Simulation summary

- clean Si(001)-2×1, strained by +3.0% in its plane, neutral Ga atom on Si's site, 2.51 nm² cell: r2SCAN+rVV10 (remark: a bare dimer is flat rather than buckled in some state; includes a rearrangement of the surface; on this stretched face a flat dimer may be lower; the reference has a trapped carrier, so it depends on that one's depth) mean Ga–host bond length at a layer-3 site under a dimer row 2.58 Å, mean Ga–host bond length at a layer-4 site under a dimer row 2.69 Å